First-principles data

Calculations on magnesium on the copper site in cuprite Cu2O (N↑ − N↓ equivalent to 1 μB at q = 0 and 0 μB at q = -1, higher-lying local minimum at q = -1) with DD-r²SCAN (remark: it has rearranged away from the named sites; such values missed their lab check) yield a vertical photoionization energy (electron release from charge -1) of 0.12 eV and a vertical emission energy if radiative (hole capture at charge -1) of 2.02 eV.
Calculations on the band of the Si-O stretch of OH bonded to Mg and Si (one mode per cell) at the reacting site after the step Mg-O-H* + Hf(NMe2)4 → Mg-O-Hf(NMe2)3* + HNMe2 (earlier: MgCp2 binds at O-H and loses Cp as CpH, then H2O replaces the grafted group's Cp with OH, releasing CpH) on low-cristobalite SiO2(101) (single-silanol coverage: 4.9 nm⁻²) (simulation cell of 1.6 nm²) with DFT-PBEsol (remark: such values missed their lab check in r2SCAN+rVV10; the product may have lower forms) yield a harmonic wavenumber of 825 cm-1.